Simulation summary

monoclinic As2Se3 (P21/c), O on Se's site, on the 4e site with 2 As neighbours at a mean 2.41 Å | DFT-HSE06 | distance from the O atom to its nearest neighbour, As (charge 0) 1.80 Å | displacement of the O atom from the lattice site (charge 0) 0.65 Å